Q: What does DFT (r2SCAN) give for cotunnite-type CaH2 [Pnma]?
A: The orientationally averaged effective hole mass (harmonic average) is 1.578 m₀.

Task: estimate the LAK result for Pb2SrTe3 [P-3m1].
Answer: orientationally averaged effective hole mass (harmonic average) 0.267 m₀

Q: What does HSEsol give for ordered CuZn0.5Cd0.5GaS3 [P1]?
A: The orientationally averaged effective hole mass (harmonic average) is 0.478 m₀, the Voigt–Reuss–Hill shear modulus is 33.03 GPa, the E_VRH is 87.19 GPa, the frequency of the highest optical mode at Γ in the computed cell is 387.8 1/cm, the alloy formation enthalpy from the Cm parent compounds CuCdGaS3 and CuZnGaS3 is -1.797 meV atom⁻¹ and the polycrystalline Poisson's ratio ν (Hill average) is 0.320.

Task: estimate the DFT (PBEsol) result for As2Pt [Pa-3] (remark: doubtful: the gap is so narrow that the bands may be inverted).
Answer: orientationally averaged effective hole mass (harmonic average) 0.188 m₀

Q: What does r2SCAN-L give for Ge2P6SiZn3 [C2]?
A: The orientationally averaged effective hole mass (harmonic average) is 0.237 m₀.

Task: estimate the DFT (LDA) result for BeCl3Rb [Cmc21].
Answer: orientationally averaged effective hole mass (harmonic average) 2.308 m₀

Q: What does DFT (r2SCAN) give for ordered ZnSe0.5Te0.375S0.125 [R3m]?
A: The orientationally averaged effective hole mass (harmonic average) is 0.270 m₀ and the alloy formation enthalpy from the R3m parent compounds Zn2SeTe and Zn2SeS is 13.07 meV atom⁻¹.

Q: What does DFT (r2SCAN) give for Cd3Hg2Se3S2 [Cm]?
A: The orientationally averaged effective hole mass (harmonic average) is 0.141 m₀ and the alloy formation enthalpy from the Imm2 parent compounds Cd3Hg2Se5 and Cd3Hg2S5 is 6.588 meV atom⁻¹.